Computed values

- amorphous In-Ga oxide (In:Ga = 1:5), H atom (of a hydroxyl; nearest O at 1.019 and 1.54 Å; its O has Ga at 1.85 Å (which has 4 O), In at 2.12 Å (6 O)) at interstitial H (charge +1; as a hydroxyl; nearest metals Ga at 2.4 Å, Ga at 2.5 Å, In at 2.5 Å, Ga at 2.7 Å and Ga at 3.3 Å): r²SCAN (remark: such values missed their lab check, which had only other elements; a learned potential made the glass) ²H QCC (C_Q) 0.148 MHz, EFG asymmetry parameter η 0.21
- amorphous 5:1:6 indium-gallium-zinc oxide, H atom (of a hydroxyl; nearest O at 0.975 and 1.91 Å; its O has In at 2.09 Å (which has 6 O), Zn at 2.12 Å (4 O), In at 2.34 Å (5 O)) at interstitial H (charge -1; as a hydroxyl; nearest metals Zn at 2.4 Å, In at 2.4 Å, Zn at 2.4 Å, In at 2.5 Å and Zn at 2.9 Å): HSE06 on r2SCAN geometries (remark: such values missed their lab check, which had only other elements; a learned potential made the glass; the structure isn't a minimum in HSE06; it may ionize in a larger cell; metals trap two of the electrons, and in HSE06 such forms are almost never as stable as charge +1) ²H QCC (C_Q) 0.268 MHz, EFG asymmetry parameter η 0.01
- amorphous InGaZnO4 of low density (5.53 g/cm³), H atom (neighbours Zn at 1.59 Å (which has 3 O); nearest O at 2.62 and 2.79 Å; H at 1.83 Å) at two interstitial H from a split H2 (charge 0; as one H on metal and a hydroxyl; the metals nearest to either H are Zn at 1.6 Å, Ga at 2.4 Å, Zn at 2.5 Å, Ga at 2.6 Å and Zn at 2.7 Å): HSE06 on r2SCAN geometries (remark: such values missed their lab check, which had only other elements; a learned potential made the glass) ²H QCC (C_Q) 0.061 MHz, EFG asymmetry parameter η 0.14
- In-Zn-O in the amorphous phase (In:Zn at. ratio 5:1), H atom (neighbours In at 1.83 Å (which has 5 O), In at 2.27 Å (5 O), In at 2.40 Å (5 O); nearest O at 2.70 and 2.81 Å) at interstitial H (charge -1; as H on metal; nearest metals In at 1.8 Å, In at 2.3 Å, In at 2.4 Å, In at 3.6 Å and In at 3.7 Å): r²SCAN (remark: such values missed their lab check, which had only other elements; a learned potential made the glass; usually not the lowest form at this charge; includes a lasting rearrangement of the glass) ²H QCC (C_Q) 0.046 MHz, EFG asymmetry parameter η 0.45
- amorphous 2:3:1 indium-gallium-zinc oxide, H atom (neighbours Ga at 1.61 Å (which has 3 O), In at 2.32 Å (5 O); nearest O at 2.54 and 2.80 Å) at an O vacancy holding two H (charge 0; as two H on metals; the missing O was bonded to 1 In and 2 Ga; nearest metals Ga at 1.8 Å, In at 2.2 Å, Ga at 2.4 Å, Ga at 3.4 Å and Ga at 3.8 Å): LAK on r2SCAN geometries (remark: such values missed their lab check, which had only other elements; a learned potential made the glass) ²H QCC (C_Q) 0.073 MHz, EFG asymmetry parameter η 0.27
- amorphous In-Ga oxide (In:Ga = 1:1), H atom (neighbours In at 1.85 Å (which has 5 O), In at 2.12 Å (5 O); nearest O at 2.53 and 2.74 Å; H at 2.28 Å) at an O vacancy holding two H (charge 0; as two H on metals; the missing O was bonded to 3 Ga; nearest metals Ga at 1.6 Å, Ga at 2.1 Å, Ga at 2.4 Å, In at 3.3 Å and Ga at 3.4 Å): LAK on r2SCAN geometries (remark: such values missed their lab check, which had only other elements; a learned potential made the glass; includes a lasting rearrangement of the glass) ²H QCC (C_Q) 0.037 MHz, EFG asymmetry parameter η 0.70
- Ga2O3 in the amorphous state, H atom (of a hydroxyl; nearest O at 1.006 and 1.54 Å; its O has Ga at 1.83 Å (which has 4 O), Ga at 1.94 Å (4 O)) at interstitial H (charge +1; as a hydroxyl; nearest metals Ga at 2.3 Å, Ga at 2.4 Å, Ga at 2.4 Å, Ga at 2.5 Å and Ga at 2.9 Å): HSE06 on r2SCAN geometries (remark: such values missed their lab check, which had only other elements; a learned potential made the glass) ²H QCC (C_Q) 0.169 MHz, EFG asymmetry parameter η 0.19
- amorphous 1:3:2 indium-gallium-zinc oxide, H atom (of a hydroxyl; nearest O at 0.971 and 2.59 Å; its O has Zn at 2.04 Å (which has 4 O), Ga at 2.13 Å (6 O), In at 2.47 Å (5 O)) at interstitial H (charge -1; as a hydroxyl; nearest metals Zn at 2.4 Å, Ga at 2.4 Å, In at 2.7 Å, Zn at 2.8 Å and Zn at 2.8 Å): LAK on r2SCAN geometries (remark: such values missed their lab check, which had only other elements; a learned potential made the glass; metals trap two of the electrons, and in HSE06 such forms are almost never as stable as charge +1) ²H QCC (C_Q) 0.290 MHz, EFG asymmetry parameter η 0.04
- amorphous Ga-Zn oxide (Ga:Zn = 5:1), H atom (neighbours Ga at 1.55 Å (which has 4 O), Ga at 2.05 Å (4 O); nearest O at 2.40 and 2.47 Å) at interstitial H (charge -1; as H on metal; nearest metals Ga at 1.6 Å, Ga at 2.1 Å, Ga at 2.5 Å, Ga at 3.0 Å and Ga at 3.7 Å): LAK on r2SCAN geometries (remark: such values missed their lab check, which had only other elements; a learned potential made the glass; usually not the lowest form at this charge; includes a lasting rearrangement of the glass) ²H QCC (C_Q) 0.077 MHz, EFG asymmetry parameter η 0.27
- In-Zn-O in the amorphous phase (In:Zn at. ratio 2:1), H atom (of a hydroxyl; nearest O at 0.975 and 2.19 Å; its O has Zn at 2.05 Å (which has 4 O), In at 2.21 Å (5 O), In at 2.26 Å (4 O)) at interstitial H (charge -1; as a hydroxyl; nearest metals Zn at 2.5 Å, Zn at 2.6 Å, Zn at 2.6 Å, In at 2.7 Å and In at 2.8 Å): LAK on r2SCAN geometries (remark: such values missed their lab check, which had only other elements; a learned potential made the glass; it may ionize in a larger cell; metals trap two of the electrons, and in HSE06 such forms are almost never as stable as charge +1) ²H QCC (C_Q) 0.272 MHz, EFG asymmetry parameter η 0.07
- In-Zn-O in the amorphous phase (In:Zn at. ratio 1:5), H atom (neighbours Zn at 1.80 Å (which has 3 O), Zn at 1.81 Å (3 O), Zn at 1.89 Å (3 O); nearest O at 2.76 and 2.81 Å) at an O vacancy holding two H (charge +2; as one H on metal and a hydroxyl; the missing O was bonded to 4 Zn; nearest metals Zn at 1.7 Å, Zn at 2.0 Å, Zn at 2.2 Å, Zn at 2.6 Å and In at 3.1 Å): HSE06 on r2SCAN geometries (remark: such values missed their lab check, which had only other elements; a learned potential made the glass; includes a lasting rearrangement of the glass) ²H QCC (C_Q) -0.033 MHz, EFG asymmetry parameter η 0.29
- Ga-Zn-O in the amorphous phase (Ga:Zn at. ratio 1:2), H atom (neighbours Zn at 1.74 Å (which has 3 O), Zn at 1.81 Å (2 O); nearest O at 2.68 and 2.83 Å) at an O vacancy holding one H (charge -1; as H on metal; the missing O was bonded to 1 Ga and 3 Zn; nearest metals Zn at 1.3 Å, Ga at 1.7 Å, Zn at 2.0 Å, Zn at 2.1 Å and Zn at 3.2 Å): HSE06 on r2SCAN geometries (remark: such values missed their lab check, which had only other elements; a learned potential made the glass; it may ionize in a larger cell; metals trap two of the electrons, and in HSE06 such forms are almost never as stable as charge +1) ²H QCC (C_Q) -0.030 MHz, EFG asymmetry parameter η 0.57
- amorphous In-Ga-Zn oxide (In:Ga:Zn = 5:1:3), H atom (neighbours Zn at 1.66 Å (which has 3 O), Zn at 1.77 Å (4 O); nearest O at 2.76 and 2.82 Å) at an O vacancy holding one H (charge -1; as H on metal; the missing O was bonded to 2 In and 2 Zn; nearest metals Zn at 1.7 Å, Zn at 2.0 Å, In at 2.3 Å, In at 2.4 Å and Ga at 3.5 Å): r²SCAN (remark: such values missed their lab check, which had only other elements; a learned potential made the glass; it may ionize in a larger cell; metals trap two of the electrons, and in HSE06 such forms are almost never as stable as charge +1) ²H QCC (C_Q) 0.060 MHz, EFG asymmetry parameter η 0.35
- In2O3 in the amorphous state, H atom (neighbours In at 1.81 Å (which has 5 O), In at 2.02 Å (5 O); nearest O at 2.37 and 2.48 Å) at interstitial H (charge -1; as H on metal; nearest metals In at 1.8 Å, In at 2.0 Å, In at 2.9 Å, In at 3.1 Å and In at 3.1 Å): HSE06 on r2SCAN geometries (remark: such values missed their lab check, which had only other elements; a learned potential made the glass; usually not the lowest form at this charge; includes a lasting rearrangement of the glass) ²H QCC (C_Q) 0.042 MHz, EFG asymmetry parameter η 0.55
- amorphous In-Ga-Zn oxide (In:Ga:Zn = 2:1:3), H atom (neighbours Zn at 1.69 Å (which has 3 O), In at 1.96 Å (5 O); nearest O at 2.78 and 2.80 Å) at an O vacancy holding one H (charge +1; as H on metal; the missing O was bonded to 1 In, 1 Ga and 1 Zn; nearest metals Zn at 1.9 Å, In at 2.2 Å, In at 3.0 Å, Zn at 3.1 Å and Zn at 3.1 Å): LAK on r2SCAN geometries (remark: such values missed their lab check, which had only other elements; a learned potential made the glass; includes a lasting rearrangement of the glass; the sign means little, as η is near 1) ²H QCC (C_Q) 0.034 MHz, EFG asymmetry parameter η 0.98
- amorphous In-Ga oxide (In:Ga = 2:1), H atom (neighbours Ga at 1.77 Å (which has 4 O), In at 1.88 Å (5 O); nearest O at 2.42 and 2.50 Å; H at 2.00 Å) at an O vacancy holding two H (charge 0; as two H on metals; the missing O was bonded to 1 In and 2 Ga; nearest metals Ga at 2.0 Å, Ga at 2.1 Å, In at 2.4 Å, In at 2.9 Å and Ga at 3.6 Å): r²SCAN (remark: such values missed their lab check, which had only other elements; a learned potential made the glass) ²H QCC (C_Q) 0.047 MHz, EFG asymmetry parameter η 0.56